When ordered Sr$_{0.5}$Ca$_{0.5}$Si$_2$ [P2/c] is calculated with PBE+D3(BJ) (remark: doubtful: it includes the strain energy of another functional's geometry), the mixing energy relative to SrSi$_2$ and CaSi$_2$ in the I41/amd structure is 6.791 meV/atom.